- Ir(111), with a quarter layer of O in fcc hollows (2×2), O atom (in C2H5O; bonded to C, and to Ir of the surface) of reacted Si(OEt)4 (split into C6H15O3Si (on Ir and O) and C2H5O (on Ir)), coverage 0.98 per nm²: PBEsol ΔSCF on r²SCAN+rVV10 geometries (remark: not checked against measurements; other products may be lower) core-level O 1s binding-energy shift (relative to O bonded to C and Si in gaseous Si(OEt)4, after adding the adsorbate-free surface's work function) -2.08 eV
- amorphous indium gallium zinc oxide with an atomic ratio of In:Ga:Zn = 10:1:1, O atom (neighbours Ga at 1.86 Å (which has 4 O), In at 2.05 Å (5 O), In at 2.28 Å (6 O), In at 2.57 Å (6 O); 2.08 Å from the defect) at an O vacancy (charge +2; the missing O was bonded to 2 In and 1 Ga; nearest metals In at 2.0 Å, In at 2.2 Å, Ga at 2.3 Å, In at 3.6 Å and Zn at 3.8 Å): LAK ΔSCF on r²SCAN geometries (remark: not checked against measurements; a learned potential made the glass; includes a lasting rearrangement of the glass; without the cell's charged background, about 0.2 eV higher per unit of positive charge) XPS chemical shift ΔEb of the O 1s level relative to its mean in the defect-free film 0.60 eV